Simulation summary

polar Pca2₁ phase of ZrO2 with 3.12 cat.% Te, zero stress, one Zr31TeO64 special quasirandom structure (SQS) by DFT (LDA) (remark: not checked against measurements) → lattice constant a 5.224 Å, cell length b 5.024 Å, unit-cell dimension along the c axis 5.036 Å
zinc blende Ga0.75Sc0.25N with La on 8.33% of the cation sites, stress-free, one quasi-random Ga32Sc12La4N48 cell by DFT (PBEsol) (remark: not checked against measurements) → lattice constant a 4.667 Å
polar orthorhombic (Pca21) ZrO2, stress-free by r2SCAN+rVV10 → lattice constant a 5.271 Å, cell length b 5.061 Å, unit-cell dimension along the c axis 5.083 Å
polar orthorhombic (Pca21) HfO2 with In on 6.25% of the cation sites and compensating vacancies on 1.56% of the O sites, (001) film at +2% biaxial strain, one quasi-random Hf30In2O63 cell by DFT (r2SCAN) (remark: not checked against measurements) → lattice constant a 5.353 Å, cell length b 5.140 Å, unit-cell dimension along the c axis 5.022 Å
wurtzite GaN with Zn on 8.33% of the cation sites and Zr on 8.33% of the cation sites, stress-free, one quasi-random Ga40Zn4Zr4N48 cell by r2SCAN+rVV10 (remark: not checked against measurements) → lattice constant a 3.224 Å, unit-cell dimension along the c axis 5.194 Å
perovskite SrZrO3, (110) film at -2% biaxial strain, space group Pnma, pseudocubic axes a ≤ b by DFT (PBEsol) (remark: not checked against measurements) → a 4.088 Å, unit-cell dimension b 4.088 Å, length of lattice vector c 4.008 Å, Vf.u. 66.92 Å3, average M–X–M angle between connected octahedra 153.9 deg, max(abs(α − 90°), abs(β − 90°), abs(γ − 90°)) 2.2 deg
Al0.83Sc0.17N with 16.7% cation-site Gd doping in the layered-hexagonal (h-BN-type) phase, layers held planar, zero stress, one Al32Sc8Gd8N48 special quasirandom structure (SQS) by DFT (PBEsol) (remark: not checked against measurements) → lattice constant a 3.486 Å, unit-cell dimension along the c axis 4.439 Å
rutile phase of TiO2, (111) layer strained 50% of the way to a lattice match with MoO2, symmetry C2/c, ideal rutile parent-cell axes, a ≤ b by DFT (PBEsol) (remark: not checked against measurements) → a 4.657 Å, unit-cell dimension b 4.657 Å, length of lattice vector c 2.927 Å, Vf.u. 31.73 Å3, max(abs(α − 90°), abs(β − 90°), abs(γ − 90°)) 1.5 deg